| compound | space group | case | functional | remark | result |
|---|---|---|---|---|---|
| Ge3Ir4NiPd3Si5 | Pm | - | DFT (PBEsol) | - | near-Fermi-level density of states (DOS, window half-width ≈ 0.4 eV) 0.291 states/eV per atom; alloy formation enthalpy from the Pm parent compounds Ir4Ni4Ge3Si5 and Ir4Pd4Ge3Si5 8.847 meV per atom |
| ordered Ge0.625Si0.375 | P3m1 | neutral interstitial krypton (Kr(i)), in the silicon-rich limit, using a cell of 32 atoms | DFT (r2SCAN) | - | defect formation energy 6.3 eV |
| matlockite-type SrFBr | P4/nmm | (100) surface, 10.5 Å film | revPBE | - | ionization potential 5.7 eV |
| Mo2Si6W | C222 | - | DFT (PBEsol) | - | E_form -0.5 eV per atom |
| ordered InTe0.5Se0.25S0.25 | P3m1 | substitutional arsenic impurity at the selenium site (AsSe), 1 out of 4 | optB86b-vdW | doubtful: the moment doesn't fit the electron count, so bands are partly filled on this k-mesh | total spin magnetic moment of the cell 0.556 μ_B; largest single-site spin moment (m_max) 0.045 μ_B |
| SnGe2SeTe2 | P3m1 | - | MACE-MPA-0 (machine-learned potential) | - | elastic stiffness c44 14.34 GPa; VRH Poisson's ratio 0.304; polycrystalline longitudinal sound velocity 2.892 km/s; transverse wave speed cT in a polycrystalline solid 1.534 km/s; elastic-constant Debye temperature TD 166.8 K |
| F2I2KY | R3m | ultrathin sheet, 3 monolayers | PBE+D3(BJ) | - | calculated band gap 0.0 eV |
| Zr2GeSiO8 | I-4 | neutral O vacancy (next to 1 Ge), 24-atom cell | hybrid DFT (HSE06) | - | calculated largest energy gap near the Fermi level 4.006 eV; calculated HOMO-LUMO gap 4.006 eV |